With DFT-LDA, we obtain for Zr<sub>2</sub>MoAu (Fm-3m) a volume of 18.1 Å³/atom.